Zr2GePTe2 (P-4m2, #115) / HSE06+D3(BJ) / average DOS within approximately ±0.2 eV of the Fermi level: 0.183 states/eV per atom
intermetallic VNi5 (F-43m, #216), on the lattice of TaNi5 / HSE06 / average DOS within approximately ±0.2 eV of the Fermi level: 0.524 states/eV per atom
Sc2Pb3Ge (Pm) / r²SCAN+SOC / average DOS within approximately ±0.2 eV of the Fermi level: 0.521 states/eV per atom
VW2Se6 (P-31m) / LDA (VWN) (remark: doubtful) / average DOS within approximately ±0.2 eV of the Fermi level: 0.360 states/eV per atom